{"formula": "orthorhombic Ge₇Sn", "sg": "Amm2", "case": "-1% uniaxial strain along [100]", "xc": "GFN1-xTB (tight binding)", "density of states within about 0.2 eV of the Fermi energy [states/eV per atom]": 0.036, "E_strain [meV/atom]": 0.655, "tension-positive uniaxial stress [GPa]": -0.806}